{"compound": "cubic CsFeO2", "method": "r2SCAN+U", "magnetization M [μ_B/atom]": 0.00}
{"compound": "Sr-Ag-Zn compound Sr4AgZn3", "space_group": "Pmm2", "method": "r2SCAN", "interband imaginary permittivity ε″ at 0.5 eV": 68, "interband imaginary permittivity ε″ at 0.75 eV": 44, "interband imaginary permittivity ε″ at 1 eV": 28, "interband imaginary permittivity ε″ at 1.25 eV": 18, "interband imaginary permittivity ε″ at 1.5 eV": 12, "interband imaginary permittivity ε″ at 2 eV": 6.8}
{"compound": "Ti-Ru-Pd compound Ti4Ru3Pd", "space_group": "Pmmm", "method": "r2SCAN", "D(EF) [per eV per atom]": 0.77}
{"compound": "HgRhTeO6", "space_group": "C2/c", "method": "r2SCAN", "hole effective mass at 30° from [10−1] [m₀]": 0.59, "hole effective mass at 4° from [101] [m₀]": 3.0, "hole effective mass along [010] [m₀]": 8.2}